Computed values

Task: estimate the LDA result for orthorhombic Sr<sub>2</sub>Pt<sub>5</sub>Ag<sub>5</sub> intermetallic (space group Pmmm, #47).
Answer: density of states N(E) averaged over approximately E<sub>F</sub> ± 0.4 eV 0.390 states/eV per atom

Task: estimate the PBEsol result for monoclinic NiCu intermetallic (space group C2/m, #12).
Answer: density of states N(E) averaged over approximately E<sub>F</sub> ± 0.2 eV 1.004 states/eV per atom, Fermi velocity averaged over the Fermi surface 2.339 10⁵ m/s, spin polarization near E<sub>F</sub> -29.46 % and largest local spin magnetic moment μ<sub>spin</sub> 0.186 μ_B

Q: What does r2SCAN give for the (10-11) surface of Cs2Sb2Al2O7 (space group P-3m1) (8.7 Å film)?
A: The calculated electronic band gap is 2.3 eV.

Q: What does HSEsol give for a (0 1 0)-oriented surface of orthorhombic Ca<sub>6</sub>AgGa<sub>5</sub> intermetallic (space group Cmmm, #65) (15.3 Å thick layer) (remark: doubtful)?
A: The density of states N(E) averaged over approximately E<sub>F</sub> ± 0.2 eV is 0.370 states/eV per atom.

Task: estimate the PBEsol result for a (101) film of Ta2Al (about 10 Å thick, with Co for the outermost Al).
Answer: E<sub>vac</sub> − E<sub>F</sub> 4.3 eV

Q: What does r2SCAN give for tetragonal strontium nickel antimonide (SrNi<sub>2</sub>Sb<sub>2</sub>) (space group P4/nmm, #129)?
A: The lattice parameter along the a axis is 4.497 Å, the lattice constant c is 10.21 Å, the density is 7.213 g/cc, the mean nearest-neighbor separation is 2.729 Å and the shortest nearest-neighbor distance is 2.573 Å.

Q: What does PBEsol give for monoclinic scandium tantalum niobium carbide (Sc<sub>3</sub>TaNb<sub>2</sub>C<sub>6</sub>) (space group C2/m, #12)?
A: The bulk elastic modulus is 242 GPa.

Task: estimate the HSE06 result for C substituting for As (site 1 of 4) in Ga2AlBAs4 (space group Cm) (1 in 36) (remark: doubtful: it includes the strain energy of another functional's geometry).
Answer: substitutional energy 2.1 eV

Task: estimate the EAM (force field) result for the (10-10) surface of FeCo5 (space group P-62m) (11.1 Å film).
Answer: γ<sub>surf</sub> 2.2 J/m²

Task: estimate the rMS-RPBEl result for a sheet of Sn2HfSiO6 (space group R3) (4 layers) (remark: doubtful).
Answer: E<sub>vac</sub> − E<sub>CBM</sub> 2.1 eV

Q: What does PBEsol give for a (11-20)-oriented surface of trigonal rubidium sodium iridium chloride (Rb<sub>2</sub>NaIrCl<sub>6</sub>) (space group P-3m1, #164) (7.0 Å thick layer)?
A: The E<sub>vac</sub> − E<sub>CBM</sub> is 3.1 eV.

Q: What does vdW-DF-cx give for Ga2AlPSb2 (space group P1)?
A: The calculated max. energy gap near E<sub>F</sub> is 0.317 eV and the calculated HOMO-LUMO gap is 0.317 eV.

Task: estimate the HISS result for a Mo<sub>V</sub> center (site 2 of 4) in monoclinic hafnium tantalum vanadium carbide (HfTa<sub>3</sub>V<sub>4</sub>C<sub>8</sub>) (space group Pm, #6) (substituted fraction x = 1/8).
Answer: density of states N(E) averaged over approximately E<sub>F</sub> ± 0.4 eV 0.291 states/eV per atom

Task: estimate the OFR2 result for monoclinic gold fluoride (Au<sub>3</sub>F<sub>8</sub>) (space group P2<sub>1</sub>/c, #14).
Answer: density of states N(E) averaged over approximately E<sub>F</sub> ± 0.4 eV 0.259 states/eV per atom

Task: estimate the r2SCAN+SOC result for a V<sub>Pb</sub> (q = 0) center (site 1 of 4) in rhombohedral Pb<sub>4</sub>Mg<sub>3</sub>S<sub>3</sub>Se<sub>4</sub> (space group R3m, #160) (42-site supercell, all Δμ = 0 relative to the elemental phases) (remark: doubtful: it includes the strain energy of another functional's geometry).
Answer: E<sub>f</sub> 1.6 eV

Task: estimate the vdW-DF-cx result for rutile chromium dioxide.
Answer: total magnetic moment per atom 0.7 μB/atom
Measurements on it find a saturation moment per atom of 0.69 μB (rutile).

Q: What does PBEsol give for a Sb<sub>Si</sub> center (site 2 of 3) in cubic iron silicide (Fe<sub>11</sub>Si<sub>5</sub>) (space group Pm-3m, #221) (substituted fraction x = 1/10) (remark: doubtful: the average over energy may be far from the value at the Fermi level itself, and can even change the other way)?
A: The spin polarization near E<sub>F</sub> is 30.89 %.

Task: estimate the HSE06 result for Br substituting for S (next to 2 Cr and 1 Sb) in CrSbS3 (space group Pnma) (1 in 24) (remark: doubtful: it includes the strain energy of another functional's geometry).
Answer: substitutional energy 0.5 eV

Q: What does PBEsol give for a F<sub>O</sub> center (site 2 of 3) in orthorhombic tantala (space group Cmmm, #65) (10% F doping)?
A: The lattice parameter along the a axis is 3.849 Å, the lattice constant b is 12.98 Å, the lattice constant c is 3.901 Å, the doped-site bond distance d<sub>avg</sub>, averaged over the 2 nearest neighbours is 1.951 Å and the ΔV/V (per-atom volumes) is 0.870 %.

Task: estimate the PBEsol+DMFT result for cubic HfFe<sub>4</sub>Pd intermetallic (space group F-43m, #216).
Answer: maximum long-time d-shell magnetic moment in the paramagnetic phase 1.575 μ_B and maximum equal-time d-shell moment 2.268 μ_B

Q: What does MACE-MPA-0 (machine-learned potential) give for trigonal cadmium mercury zinc sulfide (CdHg<sub>2</sub>ZnS<sub>4</sub>) (space group P3m1, #156) (remark: without LO-TO splitting)?
A: The top zone-centre optical mode is 289 cm⁻¹.

Task: estimate the PBEsol result for Sb substituting for As in La2AsSe (space group I41/amd) (1 in 8).
Answer: density of states N(E) averaged over approximately E<sub>F</sub> ± 0.4 eV 0.431 states/eV per atom

Task: estimate the r2SCAN result for tetragonal palladium indium antimonide (Pd<sub>6</sub>InSb) (space group I4/mmm, #139).
Answer: V/N 16 A^3/atom

Q: What does PET-OMAD-S (machine-learned potential) give for a (0 1 0)-oriented surface of monoclinic Ca<sub>3</sub>Pd<sub>2</sub>Sn<sub>3</sub> intermetallic (space group C2/m, #12) (4.6 Å thick layer)?
A: The γ<sub>surf</sub> is 1.0 J/m².